Q: What does hybrid DFT (HSE06) give for orthorhombic cadmium lead tin sulfide (Cd4PbSn3S8) (Pmm2, No. 25) (remark: doubtful: it includes the strain energy of another functional's geometry)?
A: The excess enthalpy over a mechanical mixture of Pmm2 Pb5Sn3S8 and Pmm2 Cd5Sn3S8 is -4.684 meV per atom.